Computed values

DFT-r2SCAN gives an O atom (bonded to 1 Ga and 2 Zn; 2.62 Å from the defect) at interstitial H (charge -1; as H on metal; nearest metals Zn at 1.7 Å, Zn at 1.7 Å, Zn at 2.8 Å, Zn at 3.1 Å and Ga at 3.2 Å) in amorphous Ga-Zn oxide (Ga:Zn = 1:1) (remark: not checked against measurements; a learned potential made the glass; usually not the lowest form at this charge; without the cell's charged background, about 0.2 eV higher per unit of positive charge; with the core hole its sign may differ) an O 1s BE shift (initial state only) vs. mean O BE of the defect-free film of -0.86 eV and an initial-state O 1s core-level shift (CLS) from the same atom's binding energy in the pristine structure of -0.47 eV.